Crystal & Symmetry & System & Method & Remark & Result \\
\hline
cesium vanadium bromide Cs2VBr6 & Fm-3m & bromine-site tellurium, sublattice concentration 1/24 & HSE06 & - & density of states N(E) averaged over approximately EF ± 0.4 eV 0.005 states/eV per atom; total spin moment per cell 3 μB; largest local spin magnetic moment μ_spin 1.886 μB \\
intermetallic IrCoNi2Al4 & R-3m & neutral iridium monovacancy, 32-atom supercell & r2SCAN & - & density of states N(E) averaged over approximately EF ± 0.4 eV 0.309 states/eV per atom; degree of spin polarisation around EF -0.11 %; total spin moment per cell 6.549 μB; largest local spin magnetic moment μ_spin 1.285 μB \\
titanium bismuth nitride Ti6Bi2N & P-3m1 & neutral bismuth self-interstitial, 27-atom supercell & LDA & - & density of states N(E) averaged over approximately EF ± 0.4 eV 0.866 states/eV per atom \\
barium calcium ruthenium oxide Ba2CaRuO6 & I4/m & oxygen-site sulfur (site 1 of 2), doped with 16.7% sulfur & AM05 & not the ground state & density of states N(E) averaged over approximately EF ± 0.4 eV 0.469 states/eV per atom; degree of spin polarisation around EF 48.37 %; total spin moment per cell 1.995 μB; largest local spin magnetic moment μ_spin 1.138 μB \\
CoAu2CuSn4 & P2/m & Cd substituting for Cu, 1 in 4 & r²SCAN+rVV10 & - & density of states N(E) averaged over approximately EF ± 0.4 eV 0.459 states/eV per atom \\
N4 O1 Ti8 & P-4m2 & nitrogen-site carbon (site 2 of 3), sublattice concentration 1/8 & r2SCAN & - & density of states N(E) averaged over approximately EF ± 0.4 eV 0.572 states/eV per atom \\
intermetallic TiNb15 & Pm-3m & - & r2SCAN & - & density of states N(E) averaged over approximately EF ± 0.4 eV 1.416 states/eV per atom \\
TiCo2B4 & Immm & - & r²SCAN+rVV10 & - & density of states N(E) averaged over approximately EF ± 0.4 eV 0.440 states/eV per atom \\
Hf6CuZn5 & Immm & - & rev-vdW-DF2 & - & density of states N(E) averaged over approximately EF ± 0.4 eV 0.679 states/eV per atom \\
intermetallic Au2Ag7InSn2 & P3m1 & neutral indium monovacancy, 48-atom supercell & r2SCAN & - & density of states N(E) averaged over approximately EF ± 0.4 eV 0.294 states/eV per atom \\
intermetallic TiNi2Al3 & P4/mmm & titanium-site molybdenum, sublattice concentration 1/4 & TASK & - & density of states N(E) averaged over approximately EF ± 0.4 eV 0.439 states/eV per atom \\
intermetallic La6Zn17GaIn6 & C2 & - & PBEsol & - & density of states N(E) averaged over approximately EF ± 0.4 eV 0.445 states/eV per atom \\
intermetallic FeRh2In & Fm-3m & - & r2SCAN & - & density of states N(E) averaged over approximately EF ± 0.4 eV 0.752 states/eV per atom; degree of spin polarisation around EF -59.31 %; largest local spin magnetic moment μ_spin 3.507 μB \\
Ti4MnSe8 & I-4m2 & neutral Ti vacancy, 26-atom cell & HSE06 & - & density of states N(E) averaged over approximately EF ± 0.4 eV 0.081 states/eV per atom; degree of spin polarisation around EF 54.57 %; total spin moment per cell 9.999 μB; largest local spin magnetic moment μ_spin 4.315 μB \\
Hf2Zr3CrN6 & P-3m1 & V substituting for Hf, 1 in 6 & r2SCAN & - & density of states N(E) averaged over approximately EF ± 0.4 eV 0.266 states/eV per atom; degree of spin polarisation around EF -10.70 %; total spin moment per cell 9.687 μB; largest local spin magnetic moment μ_spin 2.366 μB \\
In4GeS3 & Pmmn & - & HSE06 & - & density of states N(E) averaged over approximately EF ± 0.4 eV 0.204 states/eV per atom \\
intermetallic Ta4WMo3 & Pmmm & neutral tantalum monovacancy (next to 4 Mo and 4 W), 32-atom supercell & LDA & - & density of states N(E) averaged over approximately EF ± 0.4 eV 0.810 states/eV per atom \\
magnesium palladium phosphide Mg2Pd5P2 & P4/mmm & palladium-site silver (14-fold site), sublattice concentration 1/20 & HSE06 & - & density of states N(E) averaged over approximately EF ± 0.4 eV 0.177 states/eV per atom \\
intermetallic V5Pd & C2/m & palladium-site silver, sublattice concentration 1/4 & PBEsol & - & density of states N(E) averaged over approximately EF ± 0.4 eV 1.036 states/eV per atom \\
intermetallic InBi & I4/m & neutral hydrogen interstitial defect, 24-atom supercell & r2SCAN & - & density of states N(E) averaged over approximately EF ± 0.4 eV 0.456 states/eV per atom \\
Sr3PdP4 & Immm & Ba substituting for Sr (8-fold site), 1 in 12 & optB88-vdW & - & density of states N(E) averaged over approximately EF ± 0.4 eV 0.303 states/eV per atom \\
intermetallic CaMg2Au2 & I4/mmm & calcium-site strontium, sublattice concentration 1/5 & r2SCAN & - & density of states N(E) averaged over approximately EF ± 0.4 eV 0.420 states/eV per atom \\
I1 Np1 O1 & P4/nmm & - & rMS-RPBEl & doubtful & density of states N(E) averaged over approximately EF ± 0.4 eV 1.615 states/eV per atom; degree of spin polarisation around EF 100 % \\
CuTi2Sb3 & P-4m2 & Ge substituting for Sb (5-fold site), 1 in 12 & r2SCAN & - & density of states N(E) averaged over approximately EF ± 0.4 eV 0.653 states/eV per atom \\
La2Pt3AgSn4 & P-4m2 & - & r²SCAN-L & - & density of states N(E) averaged over approximately EF ± 0.4 eV 0.460 states/eV per atom \\
barium palladium phosphide BaPdP & P-6m2 & neutral palladium antisite on the phosphorus site, 24-atom supercell & r2SCAN & doubtful & density of states N(E) averaged over approximately EF ± 0.4 eV 0.487 states/eV per atom \\
intermetallic Pd4Ag5Sn3 & P3m1 & - & r²SCAN-L & - & density of states N(E) averaged over approximately EF ± 0.4 eV 0.366 states/eV per atom \\
intermetallic Ni3AuInBi & P3m1 & neutral nickel monovacancy (next to 3 Au, 3 Bi, 2 In and 6 Ni), 36-atom supercell & r2SCAN & - & density of states N(E) averaged over approximately EF ± 0.4 eV 0.548 states/eV per atom \\
gold copper indium antimonide Au7CuIn2Sb2 & Fmmm & - & AM05 & - & density of states N(E) averaged over approximately EF ± 0.4 eV 0.380 states/eV per atom \\
L12 ZrRh3 & - & - & AM05 & - & density of states N(E) averaged over approximately EF ± 0.4 eV 0.955 states/eV per atom \\
intermetallic Nb15In & Pm-3m & neutral indium antisite on the niobium site (site 3 of 4), 32-atom supercell & SOGGA & - & density of states N(E) averaged over approximately EF ± 0.4 eV 1.093 states/eV per atom \\
niobium telluride Nb3Te4 & P6_3/m & niobium-site vanadium, sublattice concentration 1/12 & BLYP & - & density of states N(E) averaged over approximately EF ± 0.4 eV 0.506 states/eV per atom \\